Relaxed structures from a DFT study of an O vacancy near the interface of amorphous Al2O3 on amorphous SiO2

They can include metastable forms and reference structures, such as a clean host or a free molecule. Learned potentials proposed many of the starting structures, and made any amorphous part.

A reaction's end (Al52HO147Si35, charge +1), relaxed in r2SCAN:
235
Lattice="11 0 0 0 11 0 0 0 24.3453" pbc="T T T"
Si 7.035 7.32 0.005
Al 2.392 8.426 0.029
Al 5.373 1.101 0.135
Al 2.526 2.971 0.189
O 2.883 6.405 0.234
O 4.197 8.778 0.302
O 1.075 1.983 0.385
Si 8.898 5.231 0.366
Al 5.997 5.181 0.489
H 8.218 9.306 0.457
O 4.205 2.381 0.561
O 2.342 10.346 0.562
Al 0.832 0.245 0.771
Al 10.518 2.818 0.845
O 8.188 8.496 1.017
O 7.567 4.51 1.093
O 9.496 1.491 1.181
Al 9.998 7.756 1.201
Al 3.778 10.088 1.548
O 5.084 0.249 1.716
O 9.458 6.119 1.652
O 1.869 8.061 1.7
O 2.635 3.816 1.791
Al 2.344 6.369 1.966
O 5.311 4.7 2.072
Al 4.239 3.244 2.19
O 10.891 3.552 2.402
Al 8.472 1.254 2.521
O 0.614 10.894 2.526
O 10.512 8.561 2.609
O 5.93 8.043 2.711
O 7.43 10.813 2.726
Al 7.338 9.051 2.849
O 7.023 2.343 2.918
O 1.095 5.582 2.88
Al 1.264 9.232 2.902
Al 7.199 4.174 2.991
Al 10.294 5.188 2.967
Al 5.319 6.466 3.112
Al 5.848 0.948 3.217
Al 1.481 3.732 3.196
O 3.088 9.894 3.153
O 3.565 6.471 3.32
O 4.461 2.207 3.603
O 8.789 4.396 3.67
Al 0.288 0.942 3.917
O 1.66 2.035 3.857
O 9.528 1.377 3.954
O 6.409 5.473 4.099
O 8.351 8.374 4.068
O 10.139 6.293 4.328
Al 10.191 8.022 4.34
O 2.668 4.141 4.481
O 0.987 8.555 4.526
O 5.511 10.851 4.608
Al 3.823 10.301 4.689
Al 2.966 5.793 4.931
Al 3.134 2.405 4.98
Al 9.377 2.37 5.428
O 10.864 3.279 5.418
Al 9.131 5.207 5.36
O 0.229 10.943 5.436
O 2.978 0.578 5.568
O 3.539 8.816 5.614
Al 7.897 8.241 5.815
O 4.416 5.721 5.864
Al 6.252 5.937 5.883
O 8.342 3.67 6.033
Al 1.845 8.348 6.014
O 8.035 6.422 6.09
O 6.098 7.747 6.134
O 7.951 10.068 6.063
Al 6.48 0.051 6.186
O 1.974 6.621 6.24
O 9.826 8.409 6.151
Al 9.679 10.436 6.434
O 6.539 1.704 6.506
Al 1.579 0.187 6.57
O 3.535 2.978 6.676
O 10.301 5.463 6.729
O 9.454 1.239 6.755
Al 4.714 8.533 6.889
Al 0.005 3.915 7.025
O 6.106 4.61 7.109
Al 7.108 3.164 7.162
O 5.58 10.018 7.23
Al 4.336 4.548 7.315
O 1.675 9.559 7.351
Al 9.77 6.865 7.646
O 1.256 1.481 7.691
O 1.57 4.241 7.677
Al 1.828 5.94 8.002
O 10.115 10.48 8.176
Al 10.498 1.315 8.344
Al 2.525 2.806 8.256
O 10.127 3.116 8.371
O 3.569 5.873 8.378
O 0.403 6.984 8.491
O 8.723 8.121 8.495
O 3.98 8.766 8.511
O 8.692 5.692 8.775
O 7.367 3.265 8.961
O 4.257 3.583 8.976
Al 2.418 9.415 9.017
Al 5.701 9.629 8.989
Al 8.927 9.712 9.222
O 7.317 10.408 9.298
Al 8.981 4.037 9.358
Al 7.72 7.009 9.429
O 6.199 7.936 9.63
O 5.053 0.136 9.704
Al 5.834 3.647 9.839
O 1.901 2.749 9.93
O 2.423 10.891 9.954
O 1.728 5.49 10.107
O 10.829 1.037 10.176
Al 3.73 5.346 10.165
Al 0.643 6.923 10.271
O 1.885 8.232 10.305
O 5.615 5.292 10.405
Al 6.668 0.656 10.514
Al 1.574 1.261 10.819
O 9.508 9.875 10.833
O 8.292 1.237 10.921
O 9.795 4.167 10.897
O 5.906 2.404 11.107
O 3.992 6.882 11.141
Al 4.027 10.854 11.102
Si 9.647 0.421 11.21
O 7.757 6.768 11.161
O 10.287 7.289 11.211
Al 1.476 3.981 11.251
Al 5.847 6.987 11.253
Si 2.922 8.007 11.627
O 3.291 4.178 11.662
O 3.685 9.348 11.864
O 5.812 10.919 11.939
O 3.082 1.015 12.042
O 0.927 2.397 12.187
O 7.587 3.981 12.211
Si 9.028 7.096 12.18
Si 9.165 4.301 12.392
Si 6.428 2.968 12.599
O 0.886 5.015 12.558
O 10.188 0.635 12.718
O 1.979 7.412 12.775
O 5.996 7.764 12.828
O 9.237 5.76 13.06
O 8.56 8.266 13.181
Si 10.78 2.029 13.317
O 5.294 3.883 13.306
Si 3.688 4.039 13.262
O 9.719 3.21 13.413
Si 6.078 0.25 13.506
O 6.844 1.698 13.515
Si 1.631 6.008 13.56
Si 3.22 1.119 13.681
Si 7.064 8.416 13.842
O 3.093 2.705 13.988
O 3.061 5.327 14.02
O 4.629 0.512 14.172
O 6.861 10.022 14.153
O 2.091 0.202 14.373
O 0.691 6.4 14.79
O 0.176 1.787 14.855
O 7.042 7.722 15.303
Si 1.055 0.626 15.549
O 0.164 10.41 16.084
Si 0.018 6.495 16.238
O 9.814 5.432 16.465
O 10.421 7.979 16.49
O 1.913 1.236 16.756
Si 6.873 7.795 16.904
Si 10.701 9.377 17.24
O 1.155 6.18 17.329
O 5.432 7.156 17.283
O 7.056 9.374 17.378
O 8.161 1.148 17.624
O 7.856 6.726 17.622
O 1.598 3.612 17.728
Si 8.872 5.488 17.789
O 3.139 8.07 17.821
O 8.222 3.982 17.953
Si 1.848 2.077 18.113
O 9.435 9.932 18.058
Si 7.955 10.553 18.108
Si 1.862 5.106 18.284
O 3.443 5.492 18.278
Si 4.207 6.937 18.277
O 0.802 9.171 18.39
Si 8.047 2.495 18.594
O 3.254 1.961 18.917
Si 2.303 8.959 18.861
O 3.038 10.375 18.979
O 0.73 1.381 19.102
O 9.773 5.949 19.067
O 6.564 2.295 19.252
O 7.297 10.762 19.594
O 1.163 5.144 19.756
O 4.657 7.187 19.836
Si 3.396 0.656 19.869
O 9.104 2.396 19.854
Si 6.392 0.98 20.198
Si 10.721 5.625 20.338
O 2.332 8.2 20.299
O 4.881 0.5 20.38
Si 0.776 1.157 20.724
Si 3.629 7.569 21.034
O 2.32 0.795 21.098
Si 9.741 2.999 21.228
O 9.812 4.589 21.195
O 10.755 0.062 21.334
O 0.288 2.534 21.402
O 0.07 6.75 21.417
O 6.786 1.403 21.683
O 3.271 6.284 21.941
O 4.338 8.679 21.985
O 9.91 8.824 22.242
O 8.931 2.5 22.541
Si 0.112 7.795 22.62
Si 10.028 10.38 22.615
Si 7.816 1.383 22.899
O 1.582 8.416 22.869
O 8.528 10.925 22.924
O 2.459 4.12 23.287
Si 3.373 5.434 23.299
Si 5.046 9.255 23.284
O 6.517 8.533 23.428
O 5.074 10.834 23.36
O 4.921 5.003 23.552
O 8.219 6.343 23.702
O 10.79 10.446 24.029
O 10.744 7.255 24.113
O 6.967 1.697 24.237
O 9.983 4.195 24.264

A reaction's end (Al52HO147Si35, charge +1), relaxed in HSE06:
235
Lattice="11 0 0 0 11 0 0 0 24.3453" pbc="T T T"
Al 5.294 1.026 0.139
Al 2.525 3.057 0.184
Al 6.25 3.869 0.248
O 4.294 8.772 0.166
O 1.087 2.075 0.41
Si 9.011 5.244 0.353
O 4.059 2.197 0.495
O 3.342 6.146 0.508
O 2.626 10.469 0.629
Al 1.105 0.344 0.804
H 6.256 6.788 0.835
Al 10.554 2.901 0.908
O 7.752 4.428 1.048
O 8.176 8.414 1.006
Al 9.924 7.83 1.139
O 9.342 1.739 1.163
O 9.579 6.134 1.628
O 2.048 8.125 1.586
Al 4.203 9.794 1.729
O 5.22 0.276 1.755
O 2.692 3.693 1.867
O 5.602 3.869 1.895
Al 2.553 6.465 2.018
Al 4.204 2.923 2.205
O 10.97 3.637 2.465
O 5.703 8.62 2.54
O 10.618 8.615 2.495
Al 7.438 9.149 2.54
O 0.785 10.965 2.526
Al 8.544 1.318 2.587
O 7.539 10.875 2.739
Al 1.381 9.252 2.831
Al 7.122 4.175 2.91
O 1.263 5.66 2.931
Al 10.338 5.239 2.979
O 7.157 2.302 3.204
O 3.18 9.884 3.174
Al 5.97 0.916 3.317
Al 1.582 3.844 3.258
O 3.673 6.723 3.469
O 8.713 4.518 3.646
Al 5.393 7.208 3.582
O 4.447 2.052 3.706
O 8.324 8.29 3.77
Al 0.411 0.959 3.932
O 9.686 1.398 3.922
O 6.218 5.582 3.864
O 1.678 2.163 4.008
Al 10.243 8.05 4.185
O 10.179 6.319 4.349
O 1.035 8.534 4.426
O 2.855 4.244 4.535
Al 3.82 10.354 4.723
O 5.518 10.831 4.68
Al 3.175 2.431 5.039
Al 3.017 5.923 4.963
O 5.972 7.782 5.247
Al 9.369 2.417 5.338
Al 9.089 5.226 5.323
O 10.761 3.456 5.386
O 0.306 10.932 5.407
Al 7.906 8.269 5.489
O 3.45 8.858 5.597
O 3 0.606 5.651
Al 6.221 5.856 5.666
O 9.793 8.559 5.878
O 7.939 10.068 5.874
O 8.247 3.628 5.986
O 7.887 6.467 6.007
Al 1.766 8.385 5.978
O 4.418 6.168 6.123
Al 6.441 10.88 6.248
O 1.925 6.653 6.27
Al 9.666 10.424 6.276
Al 1.581 0.179 6.596
O 9.473 1.24 6.624
O 3.446 3.041 6.732
Al 4.655 8.166 6.653
O 6.449 1.492 6.772
O 5.96 4.461 6.813
O 10.165 5.48 6.764
Al 10.885 3.925 7.038
Al 7.018 3.057 7.102
O 5.766 9.495 7.118
Al 4.296 4.537 7.408
O 1.604 9.542 7.358
O 1.197 1.478 7.686
O 1.432 4.237 7.727
Al 9.739 6.697 7.882
Al 1.778 5.927 7.979
O 10.001 10.462 8.057
Al 10.423 1.266 8.26
Al 2.412 2.807 8.264
O 10.017 3.058 8.344
O 3.925 8.604 8.351
O 3.473 5.784 8.455
O 8.716 8.018 8.49
O 0.371 6.883 8.588
O 7.259 3.289 8.899
O 8.629 5.607 8.856
Al 5.613 9.382 8.893
O 4.228 3.541 9.001
Al 2.425 9.315 8.964
Al 8.871 9.652 9.113
O 7.225 10.222 9.226
Al 8.888 3.927 9.384
Al 7.687 6.959 9.473
O 6.127 7.761 9.616
O 4.976 10.898 9.638
Al 5.78 3.563 9.867
O 2.386 10.782 9.939
O 1.872 2.673 9.951
O 10.784 0.958 10.099
Al 3.658 5.243 10.232
O 1.694 5.387 10.233
O 1.898 8.147 10.277
Al 6.594 0.474 10.413
Al 0.663 6.833 10.374
O 5.555 5.188 10.462
O 8.222 1.12 10.731
O 9.469 9.787 10.719
Al 1.522 1.156 10.784
O 9.747 4.055 10.897
Si 9.582 0.334 11.092
O 5.848 2.283 11.075
Al 3.969 10.736 11.085
O 7.72 6.692 11.185
O 3.967 6.795 11.17
O 10.254 7.182 11.236
Al 1.438 3.865 11.312
Al 5.81 6.863 11.275
Si 2.893 7.918 11.621
O 3.258 4.067 11.697
O 3.624 9.259 11.912
O 5.756 10.825 11.882
O 3.021 0.894 12.047
O 0.857 2.25 12.176
O 7.538 3.867 12.15
Si 8.997 6.989 12.199
Si 9.112 4.187 12.385
O 10.052 0.537 12.62
Si 6.383 2.854 12.557
O 0.846 4.835 12.664
O 1.883 7.259 12.677
O 5.971 7.677 12.822
O 9.178 5.64 13.061
O 8.544 8.17 13.184
Si 10.683 1.88 13.277
O 5.272 3.765 13.304
Si 3.668 3.952 13.287
Si 6.048 0.162 13.444
O 9.646 3.083 13.398
O 6.837 1.591 13.451
Si 1.599 5.902 13.575
Si 3.192 1.036 13.682
Si 7.04 8.343 13.818
O 3.06 2.62 13.989
O 3.051 5.258 14.025
O 4.619 0.444 14.129
O 6.846 9.949 14.083
O 2.115 0.16 14.486
O 0.048 1.581 14.805
O 0.689 6.403 14.782
O 7.01 7.691 15.286
Si 1.032 0.598 15.611
Si 0.026 6.516 16.235
O 0.293 10.339 16.244
O 9.842 5.434 16.457
O 10.391 7.981 16.501
O 1.754 1.401 16.785
Si 6.887 7.842 16.88
O 1.201 6.271 17.297
O 5.433 7.282 17.298
Si 10.725 9.312 17.348
O 7.139 9.424 17.295
O 7.84 6.742 17.577
O 8.238 1.192 17.661
O 1.669 3.755 17.808
Si 8.873 5.529 17.759
O 8.213 4.03 17.932
O 3.244 8.288 17.984
O 9.471 9.951 18.122
Si 7.998 10.585 18.095
Si 1.825 2.206 18.157
Si 1.892 5.26 18.326
O 3.461 5.66 18.328
Si 4.263 7.079 18.354
O 0.752 8.958 18.532
Si 8.052 2.554 18.598
O 3.263 1.95 18.853
O 9.779 6.059 18.999
Si 2.253 8.94 19.068
O 0.721 1.644 19.232
O 6.557 2.309 19.211
O 2.693 10.446 19.351
O 7.244 10.765 19.532
O 1.159 5.354 19.777
O 9.073 2.564 19.886
O 4.8 7.213 19.894
Si 3.32 0.778 19.966
Si 6.353 0.984 20.133
O 4.838 0.526 20.33
Si 10.706 5.861 20.306
O 2.416 8.027 20.398
Si 0.774 1.424 20.851
Si 3.798 7.576 21.118
O 2.354 1.215 21.219
Si 9.633 3.266 21.243
O 9.805 4.837 21.17
O 10.965 7.066 21.321
O 10.882 0.216 21.432
O 6.78 1.362 21.618
O 0.118 2.71 21.569
O 4.383 8.889 21.88
O 3.665 6.407 22.208
O 9.892 9.091 22.376
O 8.601 2.97 22.469
Si 0.073 7.988 22.629
Si 10.115 10.635 22.745
Si 7.75 1.656 22.824
O 1.577 8.542 22.893
O 8.693 0.381 23.042
O 6.578 8.36 23.222
Si 5.207 9.221 23.195
O 2.721 4.173 23.278
O 5.46 10.773 23.371
Si 3.763 5.389 23.472
O 5.29 4.822 23.567
O 8.246 6.303 23.721
O 6.685 2.132 24.067
O 10.707 7.344 24.059
O 10.964 10.639 24.103
O 10.15 4.258 24.24
Si 7.255 7.436 24.33
Al 2.462 8.798 24.319

A reaction's end (Al52HO147Si35, charge +1), relaxed in HSE06:
235
Lattice="11 0 0 0 11 0 0 0 24.3453" pbc="T T T"
Al 5.361 0.949 0.109
Al 2.489 2.86 0.087
O 0.958 2.018 0.29
Al 6.212 3.83 0.287
O 3.919 9 0.271
Si 8.884 5.158 0.422
O 3.209 6.123 0.36
O 4.065 2.068 0.463
Si 6.849 7.155 0.514
O 2.133 10.595 0.679
Al 0.474 0.402 0.941
Al 10.527 2.902 0.865
O 7.766 4.175 1.154
Al 9.76 7.752 1.165
O 9.675 1.437 1.304
O 7.988 8.226 1.275
O 1.815 8.098 1.561
Al 3.632 10.249 1.58
O 5.139 0.185 1.729
O 2.626 3.55 1.744
O 9.533 6.032 1.651
O 5.525 3.898 1.928
Al 2.43 6.436 1.868
Al 4.156 2.872 2.176
O 10.925 3.573 2.43
Al 8.593 1.185 2.647
O 10.471 8.485 2.558
Al 5.474 6.511 2.657
O 7.523 10.774 2.747
O 0.503 10.874 2.66
Al 7.536 9.036 2.811
O 1.242 5.572 2.858
Al 1.176 9.202 2.852
Al 7.18 4.039 2.965
Al 10.341 5.176 2.983
O 7.15 2.191 3.063
O 3.729 6.474 3.141
O 5.9 8.27 3.146
Al 1.558 3.712 3.152
O 3.029 9.924 3.172
Al 5.946 0.834 3.268
O 4.431 1.942 3.643
O 8.775 4.389 3.687
O 6.32 5.458 3.844
O 1.671 2.024 3.902
Al 0.33 0.922 4.071
O 9.584 1.317 4.078
H 5.699 8.379 4.093
O 8.428 8.359 4.111
Al 10.214 7.957 4.335
O 2.811 4.094 4.379
O 10.215 6.231 4.351
O 0.969 8.541 4.487
O 5.552 10.747 4.647
Al 3.056 5.785 4.733
Al 3.813 10.341 4.69
Al 3.143 2.366 5.002
Al 9.124 5.156 5.346
Al 9.394 2.301 5.536
O 10.902 3.155 5.512
O 0.261 10.883 5.545
O 2.976 0.562 5.631
O 3.554 8.826 5.583
Al 6.2 5.902 5.678
O 4.402 5.739 5.811
Al 7.929 8.174 5.819
O 7.96 6.348 5.957
O 6.084 7.754 5.976
Al 1.867 8.332 5.956
O 8.379 3.62 6.072
O 2.002 6.591 6.096
O 8.001 9.994 6.108
O 9.856 8.287 6.196
Al 6.533 10.985 6.217
O 6.577 1.642 6.504
Al 9.712 10.376 6.505
Al 1.612 0.14 6.663
O 3.506 2.981 6.678
O 10.289 5.427 6.722
O 9.45 1.16 6.845
O 6.08 4.559 6.948
Al 4.734 8.505 6.853
Al 7.084 3.139 7.134
Al 10.979 3.879 7.074
O 5.631 9.952 7.25
Al 4.333 4.547 7.258
O 1.716 9.484 7.361
Al 9.845 6.854 7.65
O 1.545 4.221 7.708
O 1.277 1.44 7.761
Al 1.854 5.931 7.818
O 10.16 10.409 8.232
Al 2.524 2.805 8.284
O 3.547 5.85 8.325
Al 10.516 1.266 8.395
O 10.121 3.064 8.408
O 0.481 6.919 8.464
O 8.762 8.074 8.506
O 4.012 8.713 8.487
O 8.72 5.654 8.743
O 7.331 3.27 8.93
O 4.249 3.585 8.962
Al 2.458 9.35 9.029
Al 5.717 9.559 8.999
Al 8.942 9.657 9.256
O 7.328 10.339 9.326
Al 8.96 4.003 9.355
Al 7.752 6.953 9.411
O 6.226 7.864 9.595
O 5.062 0.063 9.719
Al 5.818 3.61 9.843
O 1.941 2.69 9.972
O 2.443 10.828 9.976
Al 3.713 5.306 10.134
O 10.843 0.982 10.211
O 1.777 5.413 10.19
Al 0.703 6.832 10.253
O 1.915 8.169 10.297
O 5.616 5.254 10.38
Al 6.671 0.598 10.521
Al 1.59 1.198 10.847
O 8.297 1.186 10.9
O 9.762 4.118 10.894
O 9.51 9.827 10.866
O 5.92 2.374 11.111
O 7.784 6.705 11.136
O 4.017 6.833 11.113
Al 4.033 10.797 11.127
Si 9.645 0.374 11.225
Al 5.867 6.929 11.213
O 10.319 7.211 11.159
Al 1.537 3.917 11.304
Si 2.947 7.942 11.616
O 3.339 4.118 11.697
O 3.704 9.28 11.864
O 5.802 10.898 11.949
O 3.068 0.916 12.106
Si 9.064 7.035 12.141
O 0.942 2.322 12.22
O 7.593 3.949 12.242
Si 9.174 4.252 12.396
Si 6.438 2.932 12.609
O 0.914 4.917 12.617
O 10.163 0.589 12.734
O 2.002 7.334 12.75
O 6.024 7.749 12.758
O 9.271 5.717 13.042
O 8.59 8.207 13.14
Si 10.777 1.967 13.334
O 5.321 3.84 13.343
Si 3.717 3.999 13.294
O 9.734 3.164 13.418
Si 6.099 0.218 13.509
O 6.862 1.661 13.514
Si 1.653 5.955 13.569
Si 3.246 1.072 13.739
Si 7.088 8.385 13.775
O 3.129 2.661 14.014
O 3.081 5.284 14.05
O 6.916 9.989 14.101
O 4.665 0.467 14.203
O 2.157 0.2 14.533
O 0.698 6.419 14.761
O 0.136 1.685 14.873
O 7.004 7.699 15.232
Si 1.057 0.617 15.647
Si 0 6.506 16.193
O 0.281 10.345 16.223
O 9.808 5.422 16.387
O 10.367 7.973 16.47
Si 6.851 7.821 16.824
O 1.771 1.343 16.875
O 1.158 6.242 17.272
O 5.384 7.299 17.252
Si 10.71 9.303 17.314
O 7.116 9.392 17.275
O 7.774 6.687 17.508
O 8.187 1.155 17.609
Si 8.826 5.49 17.678
O 1.673 3.736 17.827
O 8.177 3.985 17.871
O 3.222 8.334 18.001
O 9.454 9.942 18.091
Si 7.974 10.553 18.062
Si 1.817 2.196 18.215
Si 1.864 5.258 18.311
O 3.423 5.695 18.329
Si 4.236 7.111 18.337
Si 8 2.514 18.543
O 0.716 8.923 18.514
O 3.246 1.947 18.93
O 9.726 6.022 18.919
Si 2.201 8.928 19.092
O 6.505 2.262 19.167
O 0.709 1.645 19.298
O 2.571 10.443 19.43
O 7.238 10.742 19.514
O 9.022 2.51 19.836
O 1.108 5.351 19.753
O 4.787 7.248 19.875
Si 3.276 0.75 20.012
Si 6.297 0.934 20.084
Si 10.634 5.833 20.233
O 4.8 0.413 20.282
O 2.382 7.993 20.408
Si 0.756 1.408 20.914
O 9.738 4.803 21.091
Si 3.763 7.501 21.11
Si 9.569 3.238 21.183
O 2.342 1.217 21.289
O 10.833 7.037 21.256
O 10.907 0.183 21.529
O 6.648 1.349 21.59
O 0.032 2.68 21.592
O 4.304 8.745 22.01
O 3.616 6.227 22.076
O 9.698 9.068 22.215
O 8.494 2.986 22.386
Si 10.835 7.944 22.569
Si 7.671 1.666 22.737
Si 9.986 10.559 22.712
O 1.334 8.489 22.885
O 8.63 0.42 22.991
O 2.708 4.018 23.219
Si 3.691 5.283 23.393
Si 5.022 9.121 23.375
O 5.474 10.647 23.391
O 5.229 4.761 23.609
O 6.19 8.082 23.72
O 7.862 6.157 24.005
O 10.367 7.306 23.98
O 6.686 2.097 24.059
O 10.004 4.2 24.197
O 10.684 10.383 24.153
Al 2.092 8.913 24.331
